Simulation summary

SnInCu (space group P3m1)
functional: r2SCAN meta-GGA
volume per atom: 21.2 Å³/atom